First-principles data

Crystal & Method & Smallest bond length between C of the adsorbate and Cu of the surface [Å] & Smallest bond length between N of the adsorbate and Cu of the surface [Å] & C-H bond length of the adsorbed species [Å] & C-N bond length of the adsorbed species [Å] & N-H bond length of the adsorbed species [Å] \\
\hline
CH2NH2 adsorbed on Cu(111) & rev-vdW-DF2 & 2.02 & 2.06 & 1.10 & 1.49 & 1.02 \\